Calculations on Y4Hf3ZrPb4 in C2/m (on the lattice of Y4Hf3ZrSb4) with PET-OMat-S (machine-learned potential) (remark: without LO-TO splitting) yield a highest zone-center phonon of 178 cm-1.
Calculations on In3AlN4 in R3m with PBEsol (remark: without LO-TO splitting) yield a highest zone-center phonon of 736 cm-1.
With optPBE-vdW, we obtain for Hg3In3As2PSe3 in Cm (remark: without LO-TO splitting) a highest zone-center phonon of 291 cm-1.
Calculations on MgBeGe2As4 in I-42m, No. 121 with r2SCAN (remark: without LO-TO splitting) yield a highest zone-center phonon of 505 cm-1.
Calculations on SrMoSe4 in I41/a with PBEsol (remark: without LO-TO splitting) yield a highest zone-center phonon of 349 cm-1.
With SOGGA, we obtain for lead aluminum niobium oxide (Pb2AlNbO6) in Fm-3m, No. 225 (remark: without LO-TO splitting) a highest zone-center phonon of 811 cm-1.
With PBEsol, we obtain for Pd4CuIn intermetallic in P3m1, No. 156 (remark: without LO-TO splitting) a highest zone-center phonon of 234 cm-1.
With PBEsol, we obtain for TaRuN2 in Pmm2 (remark: without LO-TO splitting) a highest zone-center phonon of 615 cm-1.
Calculations on VTi5C3N3 in P3m1, No. 156 with PBEsol (remark: without LO-TO splitting) yield a highest zone-center phonon of 710 cm-1.
Calculations on ordered Mg0.5Hg0.5Te in Pmn21, No. 31 (under 1 GPa pressure) with PET-OMat-S (machine-learned potential) (remark: without LO-TO splitting) yield a highest zone-center phonon of 261 cm-1.
With r2SCAN, we obtain for TaNb2Cr2Mo intermetallic in Cmmm, No. 65 (remark: without LO-TO splitting) a highest zone-center phonon of 261 cm-1.
Calculations on Li5Cu intermetallic in P4/mmm, No. 123 with r2SCAN (remark: without LO-TO splitting) yield a highest zone-center phonon of 342 cm-1.
With vdW-DF3-opt1, we obtain for BSH in P21/m, No. 11 (remark: without LO-TO splitting) a highest zone-center phonon of 2575 cm-1.
Calculations on SrGa6 intermetallic in P4/mmm, No. 123 with PET-MAD-S 1.6 (machine-learned potential) (remark: without LO-TO splitting) yield a highest zone-center phonon of 263 cm-1.
Calculations on hafnium chromium carbide (HfCrC) in P3m1, No. 156 with PBEsol (remark: without LO-TO splitting) yield a highest zone-center phonon of 617 cm-1.
With HISS, we obtain for SrPt3In2 intermetallic in P6/mmm, No. 191 (fixed SrPt3Al2 cell) (remark: without LO-TO splitting) a highest zone-center phonon of 323 cm-1.